transition-state theory on rev-vdW-DF2//r2SCAN+rVV10 run on bare TiN(100), 1,2,4-triazole adsorbed, 1.16 nm² cell (remark: not checked against measurements) finished: Arrhenius activation energy of molecular desorption (250 °C) = 0.93 eV, log10 of the rate constant of molecular desorption in s⁻¹ (150 °C) = 5.8, log10 of the rate constant of molecular desorption in s⁻¹ (250 °C) = 7.9, log10 of the rate constant of molecular desorption in s⁻¹ (350 °C) = 9.4, log10 of the rate constant of molecular desorption in s⁻¹ (450 °C) = 10.4
transition-state theory on HSE06-D3(BJ)//r2SCAN+rVV10 run on amorphous Si₃N₄ with surface densities of 4.3 NH₂ and 4.3 NH per nm², RuO4 adsorbed on a full inhibitor layer of CF3COOH (bound by CF3COOH + NH2* → C2O2F3* + NH3; 3.4 per nm²), less one molecule per cell,, surface cell area 1.16 nm² (remark: not checked against measurements; one patch of a glass that a learned potential made; the slab has a lower form; with estimated vibrations) finished: Arrhenius activation energy of molecular desorption (250 °C) = 0.48 eV, log10 of the rate constant of molecular desorption in s⁻¹ (150 °C) = 9.6, log10 of the rate constant of molecular desorption in s⁻¹ (250 °C) = 10.8, log10 of the rate constant of molecular desorption in s⁻¹ (350 °C) = 11.5
transition-state theory on r2SCAN+rVV10 run on Ru (0001), bare, HfI4 adsorbed on a full inhibitor layer of butylphosphonic acid (bound by BuPO3H2 → PC4H10O3* + ½ H2; 5.7 per nm²), surface cell area 1.57 nm² (remark: not checked against measurements; the reference layer relaxed to a lower form; with estimated vibrations) finished: Arrhenius activation energy of molecular desorption (250 °C) = 0.52 eV, log10 of the prefactor of molecular desorption in s⁻¹ (250 °C) = 17.8, log10 of the rate constant of molecular desorption in s⁻¹ (150 °C) = 11.5, log10 of the rate constant of molecular desorption in s⁻¹ (250 °C) = 12.7
transition-state theory on optB88-vdW//r2SCAN+rVV10 run on a-SiO₂ with an OH site density of 4.1 sites/nm², bis(cyclopentadienyl)cobalt adsorbed on a full inhibitor layer of acetic acid (bound by AcOH + OH* → C2H3O2* + H2O; 3.4 per nm²), surface cell area 1.45 nm² (remark: not checked against measurements; one patch of a glass that a learned potential made; the slab has a lower form; with estimated vibrations) finished: Arrhenius activation energy of molecular desorption (250 °C) = 0.69 eV, log10 of the rate constant of molecular desorption in s⁻¹ (150 °C) = 8.0, log10 of the rate constant of molecular desorption in s⁻¹ (250 °C) = 9.5, log10 of the rate constant of molecular desorption in s⁻¹ (350 °C) = 10.6
transition-state theory on ωB97M-V//r2SCAN+rVV10 run on hydroxylated monoclinic ZrO₂(1̄11) facet bearing 4.5 bridging OH groups per square nanometer, bis(ethylcyclopentadienyl)ruthenium adsorbed on a full inhibitor layer of butanal (bound by butanal + H* → C4H9O*; 3.0 per nm²), less one molecule per cell,, surface cell area 1.33 nm² (remark: not checked against measurements; with estimated vibrations) finished: Arrhenius activation energy of molecular desorption (250 °C) = 1.21 eV, log10 of the rate constant of molecular desorption in s⁻¹ (150 °C) = 3.8, log10 of the rate constant of molecular desorption in s⁻¹ (250 °C) = 6.6, log10 of the rate constant of molecular desorption in s⁻¹ (350 °C) = 8.5
transition-state theory on HSE06-D3(BJ)//r2SCAN+rVV10 run on AlN(0001) with three NH₂ and one NH₃ per four surface Al atoms, MoOF4 adsorbed, surface cell area 1.00 nm² (remark: not checked against measurements; includes a surface proton's move; the polar slab has an unscreened field) finished: Arrhenius activation energy of molecular desorption (250 °C) = 1.07 eV, log10 of the rate constant of molecular desorption in s⁻¹ (150 °C) = 5.7, log10 of the rate constant of molecular desorption in s⁻¹ (250 °C) = 8.2, log10 of the rate constant of molecular desorption in s⁻¹ (350 °C) = 9.8, log10 of the rate constant of molecular desorption in s⁻¹ (450 °C) = 11.0
transition-state theory on r2SCAN+rVV10 run on Mo (110), bare, MoCl5 adsorbed on a full inhibitor layer of butylamine (bound by BuNH2 → C4H10N* + ½ H2; 5.9 per nm²), surface cell area 1.54 nm² (remark: not checked against measurements; each molecule is taken to wait as the bound ion; it binds more strongly between the inhibitors; the adsorbed precursor is ionized, so this holds only at about one per cell; with estimated vibrations) finished: Arrhenius activation energy of molecular desorption (400 °C) = 1.52 eV, log10 of the prefactor of molecular desorption in s⁻¹ (400 °C) = 16.8, log10 of the rate constant of molecular desorption in s⁻¹ (250 °C) = 2.1, log10 of the rate constant of molecular desorption in s⁻¹ (400 °C) = 5.4, log10 of the rate constant of molecular desorption in s⁻¹ (550 °C) = 7.5
transition-state theory on optB88-vdW//r2SCAN+rVV10 run on a-HfO₂ with an OH site density of 6.7 sites/nm², (cyclopentadienyl)tris(dimethylamido)hafnium adsorbed on a full inhibitor layer of iodoethane (bound by EtI → C2H5* + I*; 1.7 per nm²), less one molecule per cell,, surface cell area 1.19 nm² (remark: not checked against measurements; one patch of a glass that a learned potential made; with estimated vibrations) finished: Arrhenius activation energy of molecular desorption (250 °C) = 1.44 eV, log10 of the rate constant of molecular desorption in s⁻¹ (150 °C) = 1.9, log10 of the rate constant of molecular desorption in s⁻¹ (250 °C) = 5.2, log10 of the rate constant of molecular desorption in s⁻¹ (350 °C) = 7.5
transition-state theory on r2SCAN+rVV10 run on W (110), bare, MoO2Cl2 adsorbed on a full inhibitor layer of acetic acid (bound by AcOH → C2H3O2* + ½ H2; 7.4 per nm²), less one molecule per cell,, surface cell area 1.48 nm² (remark: not checked against measurements; the inhibitors move aside, over an unknown barrier; with estimated vibrations) finished: Arrhenius activation energy of molecular desorption (400 °C) = 1.47 eV, log10 of the prefactor of molecular desorption in s⁻¹ (400 °C) = 18.0, log10 of the rate constant of molecular desorption in s⁻¹ (250 °C) = 3.8, log10 of the rate constant of molecular desorption in s⁻¹ (400 °C) = 7.0, log10 of the rate constant of molecular desorption in s⁻¹ (550 °C) = 9.0
transition-state theory on optB88-vdW//r2SCAN+rVV10 run on bare Cu(111), tris(dimethylamino)silane adsorbed, 0.88 nm² cell (remark: not checked against measurements) finished: Arrhenius activation energy of molecular desorption (250 °C) = 0.83 eV, log10 of the rate constant of molecular desorption in s⁻¹ (150 °C) = 9.1, log10 of the rate constant of molecular desorption in s⁻¹ (250 °C) = 11.0, log10 of the rate constant of molecular desorption in s⁻¹ (350 °C) = 12.3, log10 of the rate constant of molecular desorption in s⁻¹ (450 °C) = 13.2
transition-state theory on ωB97M-V//r2SCAN+rVV10 run on amorphous Al2O3 with 7.2 OH per nm², Mo(CO)6 adsorbed on a full inhibitor layer of butylphosphonic acid (bound by BuPO3H2 + OH* → PC4H10O3* + H2O; 5.4 per nm²), less one molecule per cell,, 1.11 nm² cell (remark: not checked against measurements; one patch of a glass that a learned potential made; the reference layer relaxed to a lower form; the slab has a lower form; with estimated vibrations) finished: Arrhenius activation energy of molecular desorption (250 °C) = 0.60 eV, log10 of the rate constant of molecular desorption in s⁻¹ (150 °C) = 9.3, log10 of the rate constant of molecular desorption in s⁻¹ (250 °C) = 10.7, log10 of the rate constant of molecular desorption in s⁻¹ (350 °C) = 11.6
transition-state theory on HSE06-D3(BJ)//r2SCAN+rVV10 run on amorphous Ta₂O₅ with 4.7 OH per nm² plus the O-MoF₅* groups left by O-H* + MoF₆ → O-MoF₅* + HF, H2 adsorbed, surface cell area 1.27 nm² (remark: not checked against measurements; one patch of a glass that a learned potential made; the precursor's own reaction is doubtful; the slab has a lower form) finished: Arrhenius activation energy of molecular desorption (250 °C) = 0.01 eV, log10 of the rate constant of molecular desorption in s⁻¹ (150 °C) = 12.6, log10 of the rate constant of molecular desorption in s⁻¹ (250 °C) = 12.7, log10 of the rate constant of molecular desorption in s⁻¹ (350 °C) = 12.7, log10 of the rate constant of molecular desorption in s⁻¹ (450 °C) = 12.7
transition-state theory on optB88-vdW//r2SCAN+rVV10 run on bare Pt(111), MoCl5 adsorbed on a full inhibitor layer of (dimethylamino)trimethylsilane (bound by SiMe3(NMe2) → SiC5H14N* + ½ H2; 1.8 per nm²), less one molecule per cell,, 1.67 nm² cell (remark: not checked against measurements; its electronic state is in doubt; with estimated vibrations) finished: Arrhenius activation energy of molecular desorption (400 °C) = 2.93 eV, log10 of the rate constant of molecular desorption in s⁻¹ (250 °C) = -10.1, log10 of the rate constant of molecular desorption in s⁻¹ (400 °C) = -3.7, log10 of the rate constant of molecular desorption in s⁻¹ (550 °C) = 0.2
transition-state theory on HSE06-D3(BJ)//r2SCAN+rVV10 run on a-TiO₂ with an OH site density of 4.1 sites/nm², (1-ethyl-1,4-cyclohexadiene)(ethylbenzene)ruthenium adsorbed, surface cell area 1.46 nm² (remark: not checked against measurements; crowded by its periodic images; one patch of a glass that a learned potential made) finished: Arrhenius activation energy of molecular desorption (250 °C) = 1.53 eV, log10 of the rate constant of molecular desorption in s⁻¹ (150 °C) = 0.1, log10 of the rate constant of molecular desorption in s⁻¹ (250 °C) = 3.6, log10 of the rate constant of molecular desorption in s⁻¹ (350 °C) = 6.0, log10 of the rate constant of molecular desorption in s⁻¹ (450 °C) = 7.6